DFT results

Pt2Mo-type MoNi$_{2}$ (0 0 1) surface, 7.6 Å film by DFT-PBEsol -> density of states within about 0.2 eV of the Fermi energy 1.194 states/eV per atom